First-principles data

* silicon vacancy (V_Si) near the interface of SiO₂ with (110)-oriented Si₀.₇₅Ge₀.₂₅ coherently strained to silicon, 2.9 Å into the Si0.75Ge0.25 from interface 1, at a site bonded to 2 Ge + 2 Si: HISS (remark: one site in one model; a metastable level in HSE06; the carrier is trapped on other atoms nearby; the same calculation in HSE06 missed its lab check) -1/-2 CTL relative to the Si₀.₇₅Ge₀.₂₅ VBM 1.11 eV
* N on Si's site near the interface of pseudomorphic Si0.75Ge0.25 on Si(001), 3.7 Å into the Si from interface 1, at a site bonded to 4 Si: r²SCAN (remark: one site in one model; one charge is only metastable; the same calculation in HSE06 missed its lab check) +1/0 CTL relative to the Si₀.₇₅Ge₀.₂₅ VBM -0.10 eV
* B_Si–H complex near the interface of HfO₂/SiO₂ on Si₀.₇₅Ge₀.₂₅(001) strained to Si, 7.3 Å into the Si0.75Ge0.25 from interface 1, the upper (001) face of Si0.75Ge0.25 against SiO2: HSE06 (remark: one site in one model; one charge is only metastable; the passivant doesn't stay bonded at the defect; this method missed its lab check) 0/-2 CTL relative to the Si₀.₇₅Ge₀.₂₅ VBM 1.09 eV, -1/-2 CTL relative to the Si₀.₇₅Ge₀.₂₅ VBM 1.00 eV